Calculated properties

| Crystal | System | Functional | Remark | Coverage-induced shift of the proposed path's energy maximum (vs. clean surface, gas-phase reference) [eV] |
|---|---|---|---|---|
| dissociation of MoO2(acac)2* into MoO(acac)2* and O* on Mo(321) predosed with 7.8 H per nm² | 1.67 nm² cell, acac: acetylacetonate | r²SCAN+rVV10//rev-vdW-DF2 | the same calculation in rev-vdW-DF2 missed its lab check on clean surfaces' barriers; the barrier may be far too high, as the path may not begin at the reactant's lowest pose; the clean surface was searched harder than the layer; no saddle was found on the path | 1.17 |
| reaction Ti(N(CH3)2)2Cl2* → Ti(CH3NCH2)(N(CH3)2)Cl2* + H* on Al-terminated γ-TiAl(110) precovered with 3.7 N(CH3)2 per nm² | slab area 1.37 × 10⁻¹⁴ cm² per cell | optB88-vdW//rev-vdW-DF2 | the same calculation in rev-vdW-DF2 missed its lab check on clean surfaces' barriers; the program warned about an electronic state; no saddle was found on the path; it binds differently on the clean surface | 1.77 |